First-principles data

Formula & System & Method & Remark & Ga 1s BE shift (initial state only) vs. mean Ga BE of the defect-free film [eV] & Initial-state chemical shift of the Ga 1s XPS binding energy from the same atom's defect-free value [eV] \\
\hline
amorphous Ga-Zn oxide (Ga:Zn = 5:1) & Ga atom (neighbours O at 1.88, 1.92, 1.93, 1.94 and 1.97 Å; nearest metal Ga at 2.79 Å; 2.29 Å from the defect) at interstitial H (charge +1; as a hydroxyl; nearest metals Ga at 2.3 Å, Ga at 2.3 Å, Ga at 2.5 Å, Ga at 3.3 Å and Ga at 3.3 Å) & r²SCAN & not checked against measurements; a learned potential made the glass; without the cell's charged background, about 0.2 eV higher per unit of positive charge; with the core hole its sign may differ & 0.27 & 0.40 \\